Relaxed structures from a DFT study of interstitial Mo inside the layer in free-standing monolayer 2H-WS2

They can include metastable forms and reference structures, such as a clean host or a free molecule. Learned potentials proposed many of the starting structures, and made any amorphous part.

A slab (MoS72W36, charge +2), relaxed in r2SCAN+rVV10:
109
Lattice="19.0199 0 0 -9.5099 16.4717 0 0 0 19" pbc="T T F"
S -0.002 2.199 7.808
S -7.607 15.372 7.799
S 7.604 15.372 7.8
S 6.355 1.841 7.944
S 9.51 1.838 7.943
S 12.665 1.84 7.946
S 4.771 4.583 7.947
S 7.93 4.578 7.946
S 11.089 4.577 7.946
S 14.249 4.582 7.949
S -3.178 7.341 7.941
S 3.178 7.342 7.942
S 6.345 7.314 7.944
S 9.509 7.311 7.944
S 12.673 7.313 7.943
S 0 7.352 7.941
S -4.738 10.042 7.934
S 4.738 10.043 7.938
S 7.925 10.044 7.941
S 11.093 10.044 7.939
S -1.579 10.065 7.937
S 1.58 10.065 7.939
S -6.278 12.732 7.943
S 6.278 12.733 7.948
S -3.14 12.792 7.93
S 0.001 12.803 7.935
S 3.141 12.792 7.934
S -4.658 15.542 7.946
S -1.559 15.552 7.935
S 1.56 15.552 7.937
S 3.184 1.84 7.973
S 15.835 1.839 7.977
S -1.621 4.666 7.957
S 1.62 4.666 7.956
S 9.509 12.793 7.967
S 4.658 15.542 7.951
W 9.509 16.47 8.391
W 6.392 0.004 9.506
W 9.51 0.004 9.507
W 12.628 0.004 9.51
W -1.596 2.843 9.518
W 1.595 2.841 9.516
W 4.771 2.753 9.513
W 7.932 2.751 9.512
W 11.087 2.751 9.513
W 14.248 2.753 9.516
W 0 5.548 9.516
W 3.2 5.531 9.514
W 6.35 5.492 9.514
W 9.51 5.489 9.513
W 12.67 5.492 9.514
W 15.819 5.531 9.515
W -1.587 8.25 9.51
W 1.587 8.25 9.511
W 4.76 8.231 9.511
W 7.927 8.224 9.51
W 11.092 8.224 9.509
W 14.26 8.231 9.509
W 6.319 10.932 9.507
W 12.701 10.932 9.503
W -3.158 10.97 9.503
W 0 10.98 9.505
W 3.158 10.971 9.507
W 9.51 10.96 9.507
W -7.844 13.666 9.506
W -4.704 13.695 9.502
W -1.571 13.719 9.503
W 1.571 13.719 9.505
W 4.703 13.695 9.507
W 7.845 13.668 9.509
W -6.251 16.43 9.509
W 6.251 16.429 9.513
Mo 9.51 16.468 10.601
S 9.511 12.794 11.047
S 3.184 1.834 11.054
S 6.356 1.835 11.077
S 9.509 1.833 11.078
S 12.662 1.836 11.08
S 15.835 1.835 11.057
S 4.771 4.582 11.081
S 7.931 4.577 11.08
S 11.088 4.577 11.08
S 14.248 4.584 11.082
S -1.623 4.668 11.076
S 1.622 4.667 11.075
S -3.179 7.347 11.082
S 3.178 7.346 11.083
S 6.346 7.317 11.079
S 9.51 7.314 11.078
S 12.674 7.318 11.078
S -0.001 7.356 11.084
S -4.738 10.047 11.075
S 4.738 10.047 11.079
S 7.926 10.047 11.075
S 11.095 10.047 11.073
S -1.581 10.07 11.075
S 1.579 10.07 11.077
S -6.277 12.731 11.062
S 6.278 12.731 11.067
S -3.14 12.793 11.074
S -0.001 12.804 11.073
S 3.139 12.793 11.078
S -4.656 15.538 11.064
S -1.56 15.548 11.075
S 1.558 15.548 11.078
S 4.656 15.539 11.069
S 0 2.199 11.201
S -7.602 15.366 11.194
S 7.602 15.366 11.2

A slab (MoS72W36, charge +2, net moment 2 μB), relaxed in r2SCAN+rVV10:
109
Lattice="19.0199 0 0 -9.5099 16.4717 0 0 0 19" pbc="T T F"
S 0 2.191 7.756
S -7.612 15.375 7.757
S 7.635 15.388 7.771
S 6.352 1.84 7.94
S 9.512 1.835 7.939
S 12.667 1.839 7.94
S 4.77 4.58 7.94
S 7.93 4.577 7.941
S 11.09 4.579 7.94
S 14.251 4.584 7.941
S -1.617 4.652 7.946
S 1.613 4.655 7.942
S -3.175 7.344 7.936
S 0.003 7.349 7.936
S 3.179 7.34 7.939
S 6.346 7.319 7.939
S 9.512 7.314 7.94
S 12.676 7.317 7.938
S -4.736 10.049 7.936
S 7.927 10.049 7.94
S 11.097 10.048 7.941
S -1.577 10.07 7.937
S 1.586 10.072 7.937
S 4.748 10.053 7.937
S -6.289 12.744 7.946
S -3.143 12.799 7.936
S 0.007 12.808 7.937
S 3.153 12.801 7.936
S 6.304 12.758 7.949
S -4.672 15.54 7.942
S -1.563 15.553 7.939
S 1.571 15.556 7.938
S 4.691 15.551 7.949
S 3.175 1.832 7.973
S 15.838 1.849 7.964
S 9.521 12.79 7.963
W 0.018 0.009 8.387
W 6.378 0.006 9.506
W 9.513 0.005 9.506
W 12.647 0.007 9.506
W 7.933 2.749 9.507
W -1.598 2.829 9.51
W 1.584 2.838 9.51
W 4.769 2.753 9.508
W 11.089 2.752 9.507
W 14.248 2.755 9.508
W -3.194 5.53 9.506
W 0.001 5.535 9.506
W 3.195 5.52 9.506
W 6.348 5.494 9.507
W 9.51 5.49 9.507
W 12.672 5.494 9.506
W 4.761 8.235 9.506
W 7.929 8.226 9.507
W 11.095 8.226 9.506
W 14.262 8.233 9.506
W -1.584 8.25 9.505
W 1.589 8.253 9.506
W -6.317 10.94 9.506
W 6.33 10.948 9.506
W -3.157 10.973 9.505
W 0.004 10.982 9.506
W 3.166 10.976 9.506
W 9.51 10.961 9.508
W -7.859 13.672 9.51
W -4.715 13.703 9.506
W -1.567 13.72 9.506
W 1.58 13.724 9.506
W 4.722 13.706 9.507
W 7.885 13.683 9.51
W -6.259 16.423 9.51
W 6.283 16.457 9.51
Mo 0.018 0.01 10.627
S 3.174 1.832 11.046
S 6.353 1.839 11.074
S 9.512 1.835 11.074
S 12.666 1.839 11.074
S 15.838 1.849 11.055
S 4.77 4.581 11.074
S 7.93 4.577 11.073
S 11.091 4.579 11.074
S 14.252 4.586 11.072
S -1.619 4.655 11.068
S 1.615 4.657 11.072
S -3.175 7.345 11.075
S 3.178 7.341 11.073
S 6.346 7.319 11.074
S 9.512 7.314 11.073
S 12.676 7.318 11.074
S 0.003 7.35 11.075
S -4.736 10.049 11.075
S 7.926 10.049 11.074
S 11.098 10.048 11.072
S -1.577 10.07 11.074
S 1.585 10.072 11.075
S 4.748 10.053 11.075
S -6.288 12.741 11.068
S -3.142 12.798 11.075
S 0.006 12.807 11.075
S 3.152 12.8 11.077
S 6.302 12.755 11.066
S 9.521 12.79 11.055
S -4.669 15.54 11.072
S -1.563 15.553 11.073
S 1.571 15.556 11.075
S 4.688 15.551 11.066
S -0.001 2.202 11.244
S -7.603 15.369 11.244
S 7.626 15.383 11.231

A slab (MoS72W36, charge +2), relaxed in r2SCAN+rVV10:
109
Lattice="19.0199 0 0 -9.5099 16.4717 0 0 0 19" pbc="T T F"
S 7.77 15.466 7.602
S 0.009 2.008 7.723
S -1.591 4.611 7.749
S 11.055 4.559 7.744
S 14.237 4.57 7.708
S -3.164 7.343 7.678
S 0.027 7.336 7.733
S 9.476 7.293 7.745
S 12.655 7.306 7.695
S 11.077 10.043 7.708
S -4.732 10.059 7.678
S -1.554 10.083 7.707
S 1.616 10.076 7.749
S -6.312 12.787 7.749
S -3.143 12.826 7.733
S 0.025 12.832 7.749
S -7.766 15.474 7.723
S 9.472 1.833 7.791
S 12.661 1.83 7.759
S 15.862 1.87 7.751
S 1.598 4.574 7.82
S 7.883 4.55 7.803
S 3.187 7.306 7.787
S 6.324 7.285 7.791
S 7.917 10.048 7.759
S 4.769 10.059 7.774
S 3.193 12.824 7.766
S 6.352 12.794 7.766
S 9.551 12.8 7.751
S -4.748 15.567 7.82
S -1.588 15.577 7.787
S 1.587 15.571 7.774
S 4.747 15.574 7.766
S 6.274 1.844 7.852
S 4.735 4.51 7.852
S 3.104 1.791 7.957
Mo 9.49 16.459 8.893
W 14.261 8.233 9.242
W 9.516 0.004 9.349
W 12.684 0.012 9.334
W 15.869 0.045 9.293
W 11.081 2.749 9.328
W 14.255 2.764 9.303
W -0.013 5.536 9.326
W 9.494 5.48 9.329
W 12.66 5.49 9.277
W 15.811 5.538 9.256
W 4.762 8.237 9.349
W 7.922 8.221 9.328
W 11.086 8.217 9.278
W -1.584 8.254 9.267
W 1.592 8.253 9.32
W 12.702 10.922 9.256
W -3.153 10.972 9.267
W 0.017 10.99 9.298
W 3.188 10.991 9.328
W 6.353 10.977 9.334
W 9.522 10.961 9.303
W -4.721 13.69 9.327
W -1.566 13.722 9.32
W 1.603 13.736 9.328
W 4.78 13.74 9.328
W 7.974 13.719 9.293
W 7.903 2.739 9.385
W -1.59 2.812 9.353
W 3.173 5.498 9.382
W 6.324 5.474 9.385
W -7.869 13.687 9.353
W -3.161 16.469 9.382
W 4.71 2.718 9.458
W 1.489 2.809 9.467
W -6.332 16.355 9.467
S 14.247 4.607 10.843
S 12.685 7.322 10.827
S -3.189 7.355 10.82
S -4.734 10.03 10.82
S 11.115 10.033 10.843
S -1.581 10.067 10.841
S 8.105 15.659 10.77
S 9.521 1.83 10.918
S 12.683 1.85 10.885
S 15.831 1.858 10.872
S 7.933 4.579 10.932
S 11.1 4.586 10.877
S -1.677 4.711 10.851
S 1.569 4.687 10.947
S 6.346 7.329 10.918
S 9.522 7.318 10.877
S -0.022 7.372 10.87
S 3.165 7.357 10.914
S 1.588 10.084 10.879
S 4.766 10.08 10.902
S 7.944 10.057 10.885
S -6.268 12.663 10.851
S -3.136 12.765 10.871
S 0.018 12.804 10.879
S 3.193 12.824 10.892
S 6.382 12.832 10.877
S 9.526 12.78 10.873
S -4.666 15.486 10.947
S -1.555 15.532 10.914
S 1.603 15.558 10.902
S 4.795 15.582 10.877
W 0.736 0.424 11.046
S 6.337 1.812 10.975
S 4.739 4.581 10.975
S 3.024 1.745 11.091
S -0.197 2.451 11.398
S -7.485 15.074 11.398

A slab (MoS72W36), relaxed in r2SCAN+rVV10:
109
Lattice="19.0199 0 0 -9.5099 16.4717 0 0 0 19" pbc="T T F"
S -0.002 2.175 7.729
S -7.627 15.382 7.726
S 7.63 15.386 7.73
S 6.347 1.835 7.936
S 9.51 1.833 7.936
S 12.672 1.835 7.937
S -1.609 4.634 7.945
S 1.608 4.633 7.945
S 4.762 4.579 7.937
S 7.927 4.577 7.936
S 11.092 4.577 7.936
S 14.257 4.58 7.937
S -3.174 7.337 7.932
S 0 7.343 7.931
S 3.173 7.337 7.933
S 6.342 7.319 7.936
S 9.509 7.317 7.936
S 12.677 7.318 7.936
S -4.742 10.054 7.931
S -1.58 10.068 7.931
S 1.581 10.068 7.932
S 4.743 10.055 7.933
S 7.925 10.057 7.937
S 11.095 10.056 7.936
S -6.301 12.762 7.944
S -3.15 12.799 7.93
S 0.001 12.806 7.931
S 3.151 12.8 7.931
S 6.302 12.763 7.945
S -4.693 15.547 7.943
S 4.695 15.548 7.946
S -1.569 15.551 7.932
S 1.57 15.551 7.932
S 3.174 1.833 7.965
S 15.843 1.834 7.965
S 9.509 12.803 7.964
W 0.004 0.002 8.41
W 6.374 -0.001 9.499
W 9.51 0 9.499
W 12.646 0 9.5
W 4.763 2.75 9.502
W 7.928 2.748 9.5
W 11.09 2.749 9.5
W -1.587 2.807 9.507
W 1.583 2.807 9.507
W 14.255 2.751 9.502
W -3.187 5.521 9.5
W 0 5.532 9.502
W 3.186 5.52 9.5
W 6.345 5.492 9.5
W 9.509 5.49 9.5
W 12.674 5.492 9.5
W -4.756 8.235 9.499
W -1.585 8.248 9.499
W 1.585 8.248 9.499
W 4.755 8.235 9.499
W 7.926 8.23 9.5
W 11.093 8.23 9.5
W -6.322 10.951 9.499
W -3.16 10.975 9.498
W 0 10.981 9.498
W 3.16 10.975 9.499
W 6.323 10.952 9.5
W 9.51 10.969 9.502
W -7.873 13.694 9.505
W -4.719 13.705 9.5
W -1.575 13.72 9.498
W 1.575 13.72 9.499
W 4.72 13.706 9.502
W 7.874 13.695 9.507
W -6.288 16.439 9.505
W 6.288 16.443 9.507
Mo 0.004 0.001 10.626
S 3.175 1.832 11.042
S 15.843 1.834 11.044
S 9.51 12.803 11.043
S 6.348 1.834 11.064
S 9.509 1.832 11.063
S 12.67 1.834 11.065
S -1.611 4.639 11.06
S 1.61 4.638 11.061
S 4.763 4.58 11.065
S 7.927 4.577 11.064
S 11.091 4.577 11.064
S 14.256 4.581 11.065
S -3.174 7.339 11.066
S 0 7.346 11.069
S 3.173 7.339 11.066
S 6.342 7.319 11.063
S 9.51 7.317 11.064
S 12.677 7.319 11.063
S -4.741 10.054 11.065
S -1.58 10.069 11.065
S 1.58 10.069 11.066
S 4.742 10.054 11.066
S 7.924 10.055 11.065
S 11.096 10.056 11.064
S -6.298 12.757 11.059
S -3.149 12.799 11.068
S 0 12.806 11.065
S 3.149 12.799 11.069
S 6.299 12.758 11.06
S -4.688 15.547 11.059
S 4.689 15.548 11.06
S -1.568 15.55 11.065
S 1.568 15.551 11.066
S -0.002 2.192 11.274
S -7.612 15.374 11.272
S 7.615 15.378 11.272

A slab (MoS72W36, charge +1, net moment 1 μB), relaxed in r2SCAN+rVV10:
109
Lattice="19.0199 0 0 -9.5099 16.4717 0 0 0 19" pbc="T T F"
S 0.001 2.187 7.768
S -7.613 15.376 7.767
S 7.617 15.377 7.767
S 6.353 1.837 7.941
S 9.511 1.834 7.94
S 12.669 1.837 7.941
S 4.769 4.581 7.941
S 7.931 4.577 7.941
S 11.092 4.577 7.941
S 14.254 4.582 7.941
S -1.613 4.651 7.947
S 1.616 4.65 7.947
S -3.175 7.341 7.936
S 0.002 7.349 7.935
S 3.178 7.341 7.937
S 6.346 7.317 7.94
S 9.511 7.315 7.941
S 12.677 7.317 7.94
S -4.738 10.049 7.936
S 4.742 10.049 7.937
S -1.578 10.068 7.937
S 1.582 10.068 7.937
S 7.927 10.051 7.941
S 11.096 10.051 7.941
S -6.287 12.746 7.947
S 6.291 12.747 7.948
S -3.143 12.796 7.935
S 0.002 12.805 7.937
S 3.147 12.796 7.935
S -4.673 15.543 7.947
S 4.677 15.544 7.948
S -1.562 15.551 7.936
S 1.566 15.551 7.937
S 3.183 1.836 7.968
S 15.84 1.836 7.969
S 9.512 12.797 7.969
W 0.003 -0.001 8.397
W 6.385 0.001 9.505
W 9.512 0.002 9.505
W 12.638 0.002 9.506
W 7.932 2.75 9.506
W -1.591 2.825 9.509
W 1.593 2.825 9.509
W 4.77 2.752 9.507
W 11.09 2.75 9.506
W 14.252 2.753 9.507
W -3.192 5.526 9.505
W 0.002 5.54 9.506
W 3.195 5.526 9.505
W 6.349 5.492 9.506
W 9.511 5.49 9.506
W 12.674 5.492 9.506
W -1.584 8.249 9.505
W 1.588 8.249 9.505
W 4.759 8.234 9.505
W 7.928 8.227 9.506
W 11.095 8.227 9.506
W 14.264 8.233 9.505
W -6.319 10.941 9.505
W 6.322 10.942 9.506
W -3.157 10.973 9.505
W 0.002 10.98 9.505
W 3.161 10.973 9.505
W 9.512 10.964 9.507
W -7.856 13.679 9.509
W -4.71 13.7 9.506
W -1.571 13.72 9.505
W 1.575 13.72 9.505
W 4.713 13.7 9.506
W 7.86 13.68 9.509
W -6.266 16.436 9.509
W 6.269 16.437 9.509
Mo 0.003 -0.001 10.608
S 3.182 1.835 11.049
S 15.84 1.836 11.049
S 9.512 12.798 11.049
S 6.354 1.836 11.071
S 9.511 1.834 11.071
S 12.668 1.836 11.072
S 4.768 4.582 11.071
S 7.931 4.577 11.072
S 11.092 4.577 11.072
S 14.254 4.583 11.072
S -1.615 4.653 11.066
S 1.618 4.652 11.066
S -3.174 7.341 11.074
S 0.002 7.35 11.075
S 3.178 7.341 11.074
S 6.346 7.317 11.071
S 9.511 7.315 11.071
S 12.677 7.318 11.071
S -4.738 10.049 11.074
S 4.741 10.049 11.074
S -1.578 10.068 11.073
S 1.582 10.068 11.073
S 7.926 10.05 11.072
S 11.097 10.051 11.071
S -6.286 12.744 11.066
S 6.29 12.745 11.066
S -3.142 12.795 11.075
S 0.002 12.805 11.073
S 3.146 12.796 11.076
S -4.67 15.544 11.066
S 4.674 15.544 11.066
S -1.562 15.55 11.074
S 1.565 15.55 11.074
S 0.001 2.196 11.232
S -7.606 15.372 11.232
S 7.61 15.373 11.233

A slab (MoS72W36, charge +1, net moment 1 μB), relaxed in HSE06:
109
Lattice="18.9535 0 0 -9.4768 16.4142 0 0 0 19" pbc="T T F"
S 0.001 2.19 7.773
S -7.58 15.32 7.771
S 7.583 15.321 7.773
S -3.163 7.317 7.948
S 0.001 7.325 7.947
S 3.166 7.317 7.948
S -4.721 10.015 7.947
S -1.573 10.034 7.949
S 1.576 10.034 7.949
S 4.724 10.015 7.948
S 11.058 10.015 7.95
S -3.132 12.752 7.945
S 0.001 12.761 7.949
S 3.134 12.752 7.946
S -1.557 15.497 7.947
S 1.559 15.497 7.948
S 3.173 1.832 7.975
S 6.332 1.832 7.95
S 9.478 1.829 7.952
S 12.623 1.832 7.951
S 15.782 1.833 7.976
S -1.608 4.637 7.957
S 1.61 4.637 7.957
S 4.752 4.568 7.951
S 7.903 4.563 7.952
S 11.053 4.562 7.952
S 14.203 4.568 7.952
S 6.323 7.293 7.952
S 9.478 7.29 7.952
S 12.633 7.293 7.952
S 7.898 10.016 7.95
S -6.265 12.703 7.954
S 6.267 12.703 7.955
S 9.478 12.751 7.974
S -4.656 15.49 7.955
S 4.659 15.49 7.956
W 0.002 0.001 8.409
W 6.361 0.002 9.51
W 9.478 0.002 9.512
W 12.594 0.002 9.511
W 4.753 2.744 9.511
W 7.904 2.742 9.513
W 11.051 2.742 9.513
W 14.202 2.744 9.512
W -1.585 2.815 9.511
W 1.587 2.815 9.511
W -3.181 5.508 9.512
W 0.001 5.522 9.512
W 3.183 5.508 9.511
W 6.327 5.474 9.513
W 9.478 5.472 9.513
W 12.629 5.474 9.513
W -4.739 8.206 9.512
W -1.579 8.221 9.512
W 1.581 8.221 9.513
W 4.741 8.206 9.512
W 7.9 8.2 9.512
W 11.055 8.2 9.512
W -6.297 10.905 9.509
W -3.147 10.936 9.511
W 0.001 10.943 9.513
W 3.149 10.936 9.512
W 6.299 10.905 9.51
W 9.478 10.927 9.51
W -7.831 13.634 9.509
W 7.833 13.634 9.51
W -4.694 13.654 9.509
W -1.566 13.673 9.511
W 1.569 13.673 9.512
W 4.697 13.654 9.51
W -6.246 16.38 9.51
W 6.248 16.381 9.511
Mo 0.002 0.001 10.599
S 3.171 1.83 11.046
S 15.784 1.831 11.047
S 9.478 12.754 11.045
S 6.331 1.83 11.072
S 9.478 1.828 11.073
S 12.624 1.83 11.073
S -1.609 4.635 11.066
S 1.611 4.635 11.066
S 4.751 4.567 11.072
S 7.902 4.562 11.074
S 11.053 4.562 11.074
S 14.205 4.567 11.073
S -3.164 7.316 11.076
S 0.001 7.324 11.078
S 3.166 7.316 11.076
S 6.323 7.293 11.073
S 9.478 7.291 11.073
S 12.633 7.294 11.073
S -4.723 10.017 11.075
S -1.574 10.034 11.076
S 1.576 10.034 11.076
S 4.725 10.016 11.076
S 7.898 10.018 11.072
S 11.058 10.018 11.071
S -6.267 12.703 11.063
S 6.269 12.703 11.064
S -3.134 12.753 11.076
S 0.001 12.762 11.075
S 3.136 12.753 11.077
S -4.657 15.491 11.063
S -1.558 15.497 11.075
S 1.56 15.497 11.076
S 4.66 15.491 11.065
S 0.001 2.193 11.229
S -7.576 15.317 11.228
S 7.58 15.318 11.228

A slab (MoS72W36), relaxed in HSE06:
109
Lattice="18.9535 0 0 -9.4768 16.4142 0 0 0 19" pbc="T T F"
S 0 2.174 7.733
S -7.595 15.327 7.731
S 7.597 15.329 7.732
S 6.327 1.829 7.944
S 9.477 1.827 7.946
S 12.627 1.829 7.945
S 4.747 4.565 7.945
S 7.901 4.561 7.946
S 11.054 4.561 7.946
S 14.207 4.565 7.945
S -3.162 7.312 7.942
S 0 7.318 7.94
S 3.162 7.312 7.942
S 6.32 7.293 7.945
S 9.477 7.291 7.945
S 12.634 7.293 7.945
S -4.724 10.019 7.941
S -1.574 10.033 7.942
S 1.576 10.033 7.942
S 4.726 10.02 7.941
S 7.897 10.02 7.943
S 11.057 10.02 7.943
S -3.138 12.755 7.939
S 0.001 12.761 7.942
S 3.14 12.755 7.939
S -1.562 15.497 7.941
S 1.564 15.497 7.941
S 3.167 1.829 7.969
S 15.786 1.829 7.969
S -1.602 4.617 7.952
S 1.603 4.617 7.952
S -6.279 12.718 7.95
S 6.281 12.719 7.95
S 9.477 12.757 7.967
S -4.677 15.494 7.951
S 4.678 15.494 7.951
W 0.002 0.001 8.426
W 6.352 0 9.503
W 9.477 0 9.504
W 12.603 0 9.503
W 4.748 2.741 9.504
W 7.902 2.739 9.505
W 11.052 2.74 9.505
W 14.205 2.742 9.504
W -1.582 2.794 9.507
W 1.581 2.794 9.507
W -3.175 5.501 9.504
W 0 5.512 9.505
W 3.176 5.5 9.504
W 6.323 5.473 9.504
W 9.477 5.471 9.505
W 12.631 5.473 9.505
W -4.738 8.207 9.504
W -1.579 8.218 9.504
W 1.58 8.219 9.504
W 4.739 8.207 9.503
W 7.899 8.202 9.504
W 11.055 8.202 9.504
W -6.3 10.914 9.502
W -3.148 10.937 9.504
W 0.001 10.943 9.504
W 3.15 10.937 9.503
W 6.302 10.914 9.502
W 9.477 10.931 9.502
W -7.847 13.647 9.504
W 7.849 13.648 9.505
W -4.703 13.658 9.503
W -1.569 13.673 9.504
W 1.57 13.673 9.504
W 4.705 13.659 9.503
W -6.266 16.385 9.505
W 6.267 16.387 9.506
Mo 0.003 0.001 10.624
S 3.166 1.827 11.039
S 15.788 1.828 11.039
S 9.477 12.758 11.038
S 6.326 1.827 11.063
S 9.477 1.826 11.063
S 12.627 1.828 11.064
S -1.604 4.619 11.057
S 1.604 4.618 11.057
S 4.746 4.565 11.063
S 7.9 4.561 11.064
S 11.054 4.561 11.064
S 14.208 4.565 11.064
S -3.162 7.312 11.066
S 0.001 7.318 11.069
S 3.163 7.312 11.066
S 6.32 7.294 11.063
S 9.477 7.292 11.063
S 12.634 7.294 11.063
S -4.726 10.02 11.065
S -1.575 10.034 11.066
S 1.576 10.034 11.066
S 4.727 10.02 11.065
S 7.897 10.022 11.062
S 11.058 10.022 11.062
S -6.279 12.715 11.055
S 6.28 12.716 11.055
S -3.139 12.755 11.068
S 0.001 12.762 11.066
S 3.14 12.755 11.068
S -4.675 15.494 11.056
S -1.563 15.497 11.066
S 1.564 15.497 11.066
S 4.676 15.494 11.056
S -0.001 2.188 11.269
S -7.581 15.319 11.268
S 7.584 15.321 11.268

A slab (MoS72W36, charge +2), relaxed in HSE06:
109
Lattice="18.9535 0 0 -9.4768 16.4142 0 0 0 19" pbc="T T F"
S 0.001 2.201 7.808
S -7.568 15.313 7.806
S 7.573 15.314 7.809
S 6.335 1.833 7.949
S 9.478 1.83 7.949
S 12.621 1.833 7.949
S 4.756 4.568 7.949
S 7.905 4.563 7.949
S 11.052 4.563 7.949
S 14.2 4.569 7.949
S -3.166 7.32 7.945
S 0.001 7.33 7.943
S 3.169 7.32 7.945
S 6.325 7.292 7.949
S 9.478 7.288 7.949
S 12.631 7.292 7.949
S -4.72 10.011 7.945
S -1.573 10.034 7.946
S 1.575 10.034 7.946
S 4.722 10.011 7.945
S 7.899 10.012 7.949
S 11.057 10.012 7.949
S -3.128 12.749 7.944
S 3.13 12.749 7.944
S 0.001 12.76 7.946
S -1.553 15.497 7.945
S 1.555 15.497 7.945
S 3.176 1.833 7.977
S 15.779 1.833 7.977
S -1.614 4.652 7.956
S 1.616 4.652 7.956
S -6.255 12.69 7.956
S 6.257 12.69 7.956
S 9.478 12.748 7.977
S -4.64 15.487 7.956
S 4.643 15.487 7.956
W 0.003 0 8.402
W 6.37 0.005 9.511
W 9.478 0.004 9.511
W 12.586 0.005 9.511
W 4.757 2.745 9.512
W 7.906 2.743 9.511
W 11.05 2.743 9.511
W 14.199 2.745 9.512
W -1.588 2.832 9.513
W 1.59 2.834 9.513
W 0.002 5.531 9.511
W 3.19 5.513 9.511
W 6.329 5.474 9.511
W 9.478 5.471 9.511
W 12.627 5.474 9.511
W 15.766 5.514 9.511
W -1.58 8.222 9.511
W 1.582 8.222 9.511
W 4.744 8.205 9.511
W 7.901 8.197 9.511
W 11.055 8.197 9.511
W 14.213 8.205 9.511
W -3.145 10.934 9.511
W 0.001 10.943 9.511
W 3.148 10.934 9.511
W 6.298 10.896 9.511
W 9.478 10.923 9.512
W 12.658 10.896 9.511
W -7.817 13.622 9.513
W -4.686 13.649 9.511
W 4.689 13.649 9.511
W 7.819 13.621 9.513
W -1.564 13.672 9.511
W 1.567 13.672 9.511
W -6.228 16.373 9.513
W 6.231 16.375 9.513
Mo 0.003 0 10.587
S 3.175 1.833 11.049
S 15.78 1.833 11.05
S 9.478 12.748 11.05
S 6.336 1.833 11.074
S 9.478 1.83 11.074
S 12.62 1.833 11.074
S 4.756 4.569 11.074
S 7.904 4.563 11.074
S 11.052 4.563 11.074
S 14.2 4.569 11.074
S -1.615 4.652 11.066
S 1.617 4.653 11.067
S -3.166 7.32 11.077
S 0.001 7.33 11.078
S 3.168 7.32 11.077
S 6.325 7.292 11.074
S 9.478 7.288 11.074
S 12.631 7.292 11.074
S -4.72 10.012 11.077
S -1.573 10.034 11.076
S 1.576 10.034 11.076
S 4.722 10.012 11.077
S 7.898 10.012 11.074
S 11.058 10.012 11.074
S -6.255 12.689 11.067
S -3.127 12.749 11.079
S 3.13 12.749 11.078
S 6.257 12.688 11.067
S 0.001 12.76 11.076
S -4.639 15.488 11.067
S -1.553 15.497 11.077
S 1.556 15.497 11.077
S 4.642 15.488 11.067
S 0.002 2.201 11.192
S -7.569 15.313 11.194
S 7.574 15.314 11.191

A slab (MoS72W36, charge -1, net moment 1 μB), relaxed in r2SCAN+rVV10:
109
Lattice="19.0199 0 0 -9.5099 16.4717 0 0 0 19" pbc="T T F"
S 7.579 15.359 7.695
S 0.013 2.134 7.766
S -7.642 15.411 7.758
S 6.352 1.835 7.927
S 9.512 1.833 7.927
S 12.673 1.832 7.928
S -1.603 4.628 7.927
S 1.61 4.628 7.932
S 4.766 4.582 7.928
S 7.93 4.579 7.927
S 11.095 4.577 7.928
S 14.261 4.573 7.931
S -3.174 7.334 7.922
S -0.002 7.338 7.921
S 3.171 7.335 7.92
S 6.343 7.321 7.927
S 9.511 7.32 7.928
S 12.677 7.319 7.927
S -4.744 10.055 7.922
S -1.584 10.065 7.919
S 1.575 10.063 7.919
S 4.736 10.05 7.921
S 7.925 10.061 7.928
S 11.091 10.064 7.931
S -6.301 12.768 7.927
S -3.154 12.8 7.92
S -0.006 12.802 7.919
S 3.14 12.793 7.917
S 6.288 12.753 7.934
S -1.571 15.549 7.92
S 1.562 15.547 7.92
S 4.678 15.541 7.935
S -4.693 15.551 7.933
S 3.186 1.838 7.95
S 15.85 1.823 7.959
S 9.504 12.818 7.96
W 9.452 16.427 8.409
W 7.932 2.75 9.49
W 11.093 2.747 9.491
W 14.259 2.741 9.494
W -1.586 2.819 9.497
W 1.61 2.813 9.499
W 4.77 2.753 9.492
W -3.18 5.517 9.489
W 0 5.525 9.49
W 3.185 5.522 9.49
W 6.347 5.494 9.49
W 9.512 5.492 9.491
W 12.678 5.492 9.491
W -4.755 8.235 9.488
W -1.586 8.245 9.487
W 1.582 8.244 9.487
W 4.751 8.233 9.488
W 7.926 8.234 9.491
W 11.095 8.234 9.491
W 6.314 10.946 9.489
W -6.321 10.958 9.489
W -3.161 10.974 9.487
W -0.005 10.977 9.486
W 3.151 10.97 9.487
W 9.504 10.98 9.495
W -7.857 13.691 9.497
W -4.722 13.707 9.49
W -1.577 13.718 9.487
W 1.567 13.715 9.487
W 4.705 13.697 9.49
W 7.847 13.697 9.499
W 6.275 16.423 9.499
W -6.268 16.458 9.499
W -3.133 16.469 9.489
W -0.003 16.469 9.488
W 3.125 16.467 9.489
Mo 9.446 16.423 10.664
S 3.187 1.839 11.039
S 15.851 1.822 11.035
S 6.282 12.746 11.049
S 9.504 12.821 11.035
S 4.669 15.539 11.049
S 6.354 1.834 11.054
S 9.511 1.831 11.052
S 12.671 1.83 11.055
S -1.606 4.634 11.055
S 1.612 4.636 11.053
S 4.765 4.584 11.054
S 7.93 4.578 11.054
S 11.095 4.577 11.053
S 14.261 4.576 11.053
S -3.173 7.335 11.054
S -0.002 7.341 11.056
S 3.171 7.337 11.055
S 6.341 7.322 11.052
S 9.511 7.32 11.053
S 12.679 7.32 11.053
S 4.733 10.05 11.055
S -4.742 10.054 11.054
S -1.583 10.066 11.054
S 1.574 10.064 11.054
S 7.921 10.06 11.055
S 11.094 10.063 11.053
S -6.297 12.762 11.055
S -3.151 12.798 11.056
S -0.006 12.801 11.054
S 3.137 12.792 11.058
S -4.685 15.549 11.052
S -1.569 15.548 11.056
S 1.56 15.545 11.055
S 0.015 2.161 11.233
S -7.618 15.4 11.241
S 7.549 15.343 11.305
